Computed values

Calculations on the etch step (*Si)GeH2(OH) + H2O(g) → *SiH + GeH2(OH)2(g) (H2O breaking the last Ge-Si back bond) on hydrogen-terminated silicon (111) with one Si-H bond per top-layer atom (supercell cross-section 1.15 nm²) with RPBE//r2SCAN+rVV10 (remark: not checked against measurements; the reference surface relaxed to a lower form) yield an adsorption energy of the pre-reaction complex (negative if exothermic) of -0.12 eV, an E(separated products) − E(separated reactants) of -0.10 eV, a reaction energy ΔE<sub>r</sub> (free reactants to adsorbed products, desorption excluded) of -0.02 eV and a desorption energy E<sub>des</sub> of the volatile product of -0.09 eV. With RPBE//r2SCAN+rVV10, we obtain for the reaction O-SiCl3* + H2O → O-SiCl2(OH)* + HCl (co-reactant's ligand exchange; following O-H* + SiCl4 → O-SiCl3* + HCl; the grafted Si is bonded to one O of the surface) on amorphous SiO<sub>2</sub> surface with an OH density of 4.1 nm⁻² (periodic surface cell, 1.45 nm²) (remark: not checked against measurements; one patch of a glass that a learned potential made) a precursor-state adsorption energy before reaction (negative = bound) of -0.30 eV, an energy of reaction between isolated reactants and isolated products of -0.07 eV, a reaction energy ΔE, separated reactants → separated products, at the most favorable site found of -0.24 eV, an E(adsorbed products) − E(separated reactants), before desorption of -0.10 eV and a desorption energy of the gas-phase product of 0.03 eV. Calculations on the ligand transfer F* + HCl → Cl* + HF, which hands Cl to a top Si atom (originally bonded to 3 N and 1 F) on Si<sub>3</sub>N<sub>4</sub>(0001) (beta phase) with surface concentrations of 6.0 × 10¹⁴ F/cm² and 6.0 × 10¹⁴ NH/cm² (1.50 nm^2 surface supercell) with HSE06-D3(BJ)//r2SCAN+rVV10 (remark: not checked against measurements) yield an adsorption energy of the unreacted molecule (negative = exothermic) of -0.28 eV, an E<sub>rxn</sub>, isolated reactants to isolated products of 0.48 eV, an energy of the adsorbed products relative to the separated reactants, before desorption of 0.28 eV and a desorption energy of the volatile product of 0.20 eV. With HSE06-D3(BJ)//r2SCAN+rVV10, we obtain for the reaction SiHCl3(g) → SiCl3* + H* (dissociative adsorption) at neighbouring atoms of two dimers in one row (bare Ge and bare Ge) on clean Si(001)-2×1 (2.36 nm² cell) (remark: not checked against measurements) a precursor-state adsorption energy before reaction (negative = bound) of -0.65 eV. Calculations on the etch step (*Ge)3GeH + HF(g) → (*Ge)2GeHF + *GeH (HF breaking the Ge-Ge back bond) on hydrogen-terminated germanium (111) with one Ge-H bond per top-layer atom (supercell cross-section 1.25 nm²) with rev-vdW-DF2//r2SCAN+rVV10 (remark: not checked against measurements) yield an adsorption energy of the pre-reaction complex (negative if exothermic) of -0.15 eV and a reaction energy from separated reactants to product of 0.62 eV.